DFT results

When RbTlI2 (P4/mmm) is calculated with Pollmann-Büttner model on r2SCAN+rVV10, with the ions' screening, the phonon-screened direct-exciton binding energy Eb is 0.0926 eV and the direct exciton radius including ionic screening is 11.4 Å. We ran phonons alone in r2SCAN, at 300 K on LiMg3In2 (P4/mmm) and found that its electronic mean free path ℓ at room temperature calculated with r²SCAN is 14.7 nm.